Simulation summary

isolated Mo atom on a suspended pristine 1H-TaS2 monolayer was studied in rev-vdW-DF2 (remark: not checked against measurements), where its penetration barrier through the sheet from the most stable site equals 2.45 eV.